Simulation summary

RbNaLiSb (R3m) by r²SCAN+rVV10 -> electron band mass 0.19 m_e
BaNi(CO3)2 (R-3) by r²SCAN+U -> per-atom electron population of the occupied O(2p) states 4.9, DOS-weighted average of E − E_VBM over occupied O 2p states -3.33 eV
Y5ZrP6 (C2/m) by r2SCAN -> ħω_p (intraband, unscreened) 3.38 eV, smallest eigenvalue of the unscreened plasma frequency tensor 3.26 eV, ħω of the lowest plasmon 0.92 eV, transparency bandwidth above the plasmon resonance 0.09 eV, total solar absorptance of an opaque surface 62 %, T_lum (film thickness 10 nm) 37 %
NaLi2Sb (Fm-3m) by r2SCAN -> compression modulus 31 GPa